Simulation summary

- Pd5Sr6O15 (space group C2, #5), hydrogen interstitial (H_i): r²SCAN with HSE06 band edges unpaired electron number in the q = +1 state 0.00, unpaired electron number in the q = 0 state 1, unpaired electron number in the q = -1 state 0.00
- baddeleyite-type NbON, silicon incorporated on the nitrogen sublattice (Si_N): r²SCAN with HSE06 band edges (remark: further charges may be stable) unpaired electron number in the q = +3 state 0.00, unpaired electron number in the q = +2 state 1
- zinc-blende GaAs, beryllium incorporated on the gallium sublattice (Be_Ga), defect formation energy minimized over growth conditions: r²SCAN with HSE06 band edges defect formation energy at mid-gap -0.20 eV
- AlSc3 (space group P6_3/mmc, #194), neutral vacant scandium site (Va_Sc), scandium-rich environment: r2SCAN ΔEf 1.6 eV
- Ba4LaO5 (space group I4), (130) surface, ending in O over Ba4LaO3: r2SCAN outward shift δz of outer O atoms with respect to mid-slab -0.39 Å
- cubic ZrBaO3, one barium and one zirconium atom with their lattice sites swapped, charge: 0: r2SCAN antisite pair formation energy (nearby sites) 6.32 eV
- Ag7PS6(111) slab (space group P2_13, #198), top layer 3 S, then 6 Ag, 3 Ag, 3 Ag (out of Ag3S) and 4 S, from the bulk band edges: r2SCAN E_vac − E_VBM 5.5 eV
- GdFeO3-type ZrBaS3(100) slab, top layer 2 S, then Ba: r²SCAN+rVV10 outward shift δz of outer S atoms with respect to mid-slab -0.14 Å
- WSr2O5(11-2) slab (space group C2/c, #15), top layer O, then 2 O, 2 O and 2 Sr, from the bulk band edges: r2SCAN electron affinity 3.2 eV
- Mn1.5Ca0.5SiO4 (space group Pnma), random alloy: r²SCAN+U average volume per atom 12 Å3/atom
- brannerite-type MgV2O6 (space group C2/m), interstitial H: r²SCAN with HSE06 band edges zero-phonon line for hole capture in charge state 0 2.69 eV, relaxation energy E_rel (hole capture, initial charge 0) 0.74 eV, peak emission energy Eem for hole capture at charge 0 (if radiative) 1.94 eV, PL FWHM (300 K, hole capture, initial charge 0) 0.62 eV
- Mg2ZnP2 (space group P3m1), P vacancy, site 1a at 0 0 0.61: HSE06 (remark: further charges may be stable) E(0/−1) - E_VBM 1.30 eV, E_CBM - E(0/−1) 0.35 eV
- HgTe0.629S0.371 (space group F-43m), random alloy: r²SCAN+rVV10 average volume per atom 31 Å3/atom
- Sr3Sn2O7 (space group Cmcm), neutral O vacancy, site 4c at 0 0.68 0.25, O-rich: r2SCAN ΔEf 4.6 eV
- MoSr3O6(11-20) slab (space group R-3, #148), top layer O (out of SrO2), then 2 Sr, from the bulk band edges: HSE06 electron affinity 1.2 eV
- Sr2La2MgRuO8 (space group P-1), (010) surface, ending in half a plane of O over SrLa, O, O, MgRuO2, O, O, SrLa, 2 O, SrLa, O, O, MgRuO2, O, O, SrLa, 2 O and SrLa: r2SCAN work function Φ 2.6 eV
- TaGdO4(11-1) slab (space group P2/c, #13), top layer O, then 2 O, from the bulk band edges: r2SCAN E_vac − E_VBM 7.4 eV
- Au2BaGeSe4(001) slab (space group I222, #23), top layer AuSe2, then BaGe: r²SCAN+rVV10 specific surface energy 0.4 J m-2
- HfO2 (space group Pca21), Si on Hf's site next to a vacancy of Hf: HSE06 (remark: the host may rearrange around Si_Hf–v_Hf(0); the host may rearrange around Si_Hf–v_Hf(-2)) E(0/−2) - E_VBM 1.76 eV, E_CBM - E(0/−2) 4.32 eV
- In4AuRh(001) slab (space group P4/mmm, #123), top layer 2 In, then Rh and, on the other side, top layer Au, then 2 In: r2SCAN average surface energy 0.90 J m-2, average isotropic surface stress (positive = tensile) 0.2 N/m
- Ti3O3N2 (space group Cmcm, #63), neutral vacant titanium site (Va_Ti), 4c site (0, 0.2, 0.25), under Ti-rich conditions: r2SCAN total magnetic moment change ΔM 0.0 Bohr magnetons
- ordered In0.5Ga0.5N (space group Pmc2_1, #26), neutral vacant nitrogen site (Va_N), 2b site (0.5, 0.36, 0.14), under N-rich conditions: r2SCAN ΔEf 1.5 eV
- In3Ru(001) slab (space group P4_2/mnm, #136), top layer half a plane of In, then In, from the bulk band edges: r2SCAN E_vac − E_VBM 4.0 eV
- Y4C2Te (space group R-3m, #166): r²SCAN+rVV10 net magnetic moment of the monolayer 1.88 μB per formula unit, layer thickness between outermost atomic planes 9.58 Å, monolayer strain on release from the crystal 0.2 %, repeat distance per layer in the bulk 13.22 Å, shortest interlayer contact 4.18 Å
- Sb3Se4(10-11) slab (space group R-3m, #166), top layer Se, then Sb, Se and Sb: r²SCAN+rVV10 work function Φ 4.5 eV
- MgCN2 (space group R-3m, #166), interstitial magnesium (Mg_i): HSE06 E(+2/+1) - E_VBM 2.31 eV, E_CBM - E(+2/+1) 2.78 eV
- AlLiK2H6 (space group R-3m, #166), dysprosium incorporated on the lithium sublattice (Dy_Li): DD-RSH-CAM (remark: 4f levels left out) E(+2/+1) - E_VBM 2.91 eV, E_CBM - E(+2/+1) 2.25 eV, E(+1/0) - E_VBM 3.77 eV, E_CBM - E(+1/0) 1.39 eV, E(0/−1) - E_VBM 4.99 eV, E_CBM - E(0/−1) 0.17 eV
- NiFe5O8 (space group R-3m): r2SCAN net spin moment 0.4 μB per atom
- Sr5TeSe4 (space group I4/m), (001) surface, ending in Sr5TeSe4 over Sr5TeSe4, from the bulk band edges: r²SCAN+rVV10 electron affinity 2.3 eV
- Sn2ZrBa3O9(01-12) slab (space group P-3m1, #164), top layer half a plane of O, then BaSnO, 2 O and BaZrO, from the bulk band edges: r2SCAN electron affinity 2.5 eV
- GaIn2BiS6 (space group P2_1/m, #11), vacant bismuth site (Va_Bi), defect formation energy minimized over growth conditions: r²SCAN+rVV10 with HSE06 band edges defect formation energy at mid-gap 1.60 eV
- SnInCuSe4(100) slab (space group I-4, #82), top layer Se, then half a plane of Se and CuInSn, from the bulk band edges: HSE06 E_vac − E_VBM 6.3 eV